DFT results

ωB97M-V//PBE0-D3(BJ) run on gas-phase reaction GaMe3 + HF → GaMe2F + CH4 finished: reaction enthalpy at 298 K = -123.7 kJ/mol, Gibbs free energy change of the reaction at 298 K and 1 bar = -123 kJ/mol, Gibbs free energy change of the reaction at 500 K and 1 bar = -123 kJ/mol, Gibbs free energy change of the reaction at 700 K and 1 bar = -122 kJ/mol